Computed values

According to r2SCAN, a neutral O vacancy in La6IrO12 (space group R-3) (O-rich) has a formation enthalpy of 2.73 eV.
At the r2SCAN level, Ga$_{3}$Pt$_{2}$Ge(211) (space group Pn$\bar{3}$m) shows an E$_{vac}$ − E$_{F}$ of 4.52 eV.